Calculated properties

When a (0001)-oriented ScAu3 surface (P63/mmc, hexagonal) (thickness t = 7.2 Å) is calculated with DFT (r2SCAN), the work function is 4.27 eV.

We ran DFT (PBE) on the (010) surface of RuAl2N3 (Pmmn) (4.2 Å film) and found that its work function is 3.83 eV.

When a (001)-oriented Li2MnCoAs2 surface (P-4m2, tetragonal) (thickness t = 6.2 Å) is calculated with DFT (PBE) (remark: doubtful), the work function is 2.85 eV.

We ran DFT (r2SCAN) on a (010)-oriented TiMoGe2 surface (P-6m2, hexagonal) (thickness t = 9.1 Å) and found that its work function is 4.02 eV.